First-principles data

With PBEsol, we obtain for Sc3In3Sb2S4 [P-1] a formation enthalpy of -0.96 eV per atom. With HSE06, we obtain for tetragonal Sr2SiPtO6 [I4/m, no. 87] a formation enthalpy of -2.17 eV per atom. With WC, we obtain for rhombohedral perovskite lanthanum aluminate a formation enthalpy of -3.40 eV per atom. Experiment gives it a formation enthalpy of -1801.6 kJ/mol, or -3.7345 eV/atom (perovskite, 298 K). Calculations on rhombohedral GaAu2PdSc4 [R-3m, no. 166] with LDA (remark: doubtful: it includes the strain energy of another functional's geometry) yield a formation enthalpy of -0.82 eV per atom. Calculations on monoclinic ZrHfSe2Te2 [Cm, no. 8] with vdW-DF-cx (remark: doubtful: it includes the strain energy of another functional's geometry) yield a formation enthalpy of -1.14 eV per atom. With PBEsol, we obtain for tetragonal In2Ru2LaB [P4/mmm, no. 123] a formation enthalpy of -0.37 eV per atom. With HSE06, we obtain for tetragonal Ga2HfFeMn [I-4m2, no. 119] (remark: doubtful) a formation enthalpy of -0.21 eV per atom. With r2SCAN, we obtain for monoclinic Si3CO8 [C2, no. 5] a formation enthalpy of -2.44 eV per atom. With r2SCAN, we obtain for TaWSe5 [C2/c] a formation enthalpy of -0.20 eV per atom. With PBEsol, we obtain for Fe4CoNi3 [Fmm2] (remark: not the ground state) a formation enthalpy of 0.05 eV per atom. Calculations on hexagonal InCu6Pt [P-6m2, no. 187] with HSE06 (remark: doubtful: it includes the strain energy of another functional's geometry) yield a formation enthalpy of -0.11 eV per atom. With r2SCAN, we obtain for orthorhombic ZnAu3 [Immm, no. 71] a formation enthalpy of -0.13 eV per atom. With TPSS, we obtain for trigonal NiPdK2H6 [P-3m1, no. 164] (remark: doubtful: it includes the strain energy of another functional's geometry) a formation enthalpy of -0.14 eV per atom. Calculations on trigonal Zn5BeS5Se [P3m1, no. 156] with HSE06 (remark: doubtful: it includes the strain energy of another functional's geometry) yield a formation enthalpy of -0.92 eV per atom. Calculations on Sr3Ga2O6 [R-3c] with r2SCAN yield a formation enthalpy of -2.56 eV per atom. With SevenNet-0 (machine-learned potential), we obtain for cubic Co2U [Fd-3m, no. 227] a formation enthalpy of -0.30 eV per atom. With r2SCAN, we obtain for tetragonal Zn2PdIr2FeTi2 [P-4m2, no. 115] a formation enthalpy of -0.57 eV per atom. With HSE06, we obtain for tetragonal Bi2MgSr2BaO [I4mm, no. 107] a formation enthalpy of -1.35 eV per atom. With MS-PBEl, we obtain for LaGeBi2 [P4/mmm] a formation enthalpy of -0.51 eV per atom. Calculations on HfMo2Se8 [P-3m1] with SCAN (remark: doubtful: it includes the strain energy of another functional's geometry) yield a formation enthalpy of -0.30 eV per atom. Calculations on Sn4GeSSe9 [Cm] with r2SCAN+D3(BJ) yield a formation enthalpy of -0.39 eV per atom. Calculations on tetragonal ZnPt3Sc4 [P4/mmm, no. 123] with optB88-vdW yield a formation enthalpy of -1.12 eV per atom. Calculations on monoclinic IrGe2 [C2/m, no. 12] with MACE-MPA-0 (machine-learned potential) yield a formation enthalpy of -0.24 eV per atom. Calculations on rhombohedral Sc2SbS [R-3m, no. 166] with HSE06 (remark: doubtful: it includes the strain energy of another functional's geometry) yield a formation enthalpy of -1.50 eV per atom.